DFT results

Formula; Symmetry; Case; Theory; Remark; net magnetization [Bohr magnetons per atom]
T′-praseodymium cuprate; -; +1.6% biaxial strain in the (001) plane; DFT-r2SCAN; -; 0.50
tetragonal manganese gallium nitride; P4/mmm, No. 123; -3% biaxial strain in the (001) plane; DFT-PBEsol; not the ground state; 0.00
monoclinic ZrVSe₄; Pc, No. 7; +1.6% biaxial strain in the (001) plane; LAK; -; 0.17
cubic Y₂Mn₂S₇; Fd-3m, No. 227; -; DFT (LDA); -; 0.55
tetragonal Fe₃CoNi₂; P4/mmm, No. 123; -; DFT-PBE; -; 1.76
rhombohedral Mn₂Ni₄ZnSi; R-3m, No. 166; -; optB88-vdW; -; 0.97
Pt2Re2S7Se; P3m1; -; PBE+D3(BJ); -; 0.01
cubic erbium monosulfide; Fm-3m, No. 225; -; DFT-PBE; not the ground state; 1.12